Calculated properties

Q: What does HSE06 ΔSCF on r2SCAN+rVV10 geometries give for a C atom (in a molecule with no bond to the surface; bonded to 3 H and C; one of 2 alike) of intact adsorbed iPrOH on silanol-terminated α-quartz SiO2(0001) slab (geminal SiOH: 9.7 nm⁻²) (surface coverage 0.70 nm⁻²) (remark: not checked against measurements)?
A: The carbon 1s binding-energy shift relative to gas-phase (CH3)2CHOH C bonded to 3 H and C, averaged over 2 such atoms is -0.33 eV.

Q: What does HSE06 ΔSCF on r2SCAN+rVV10 geometries give for a C atom (bonded to 3 H and C; one of 3 alike) of intact adsorbed dicobalt hexacarbonyl tert-butylacetylene on fluorinated monoclinic HfO2(-111), with 18.3 F per nm² (coverage 0.76 per nm²) (remark: not checked against measurements; the surface is metastable, as it has a lower form; a bond of the surface opens; less sure, as electrons probably drifted into a level that the hole pulls down)?
A: The core-level C 1s binding-energy shift (relative to C bonded to 3 H and C in gaseous CCTBA) is 0.20 eV.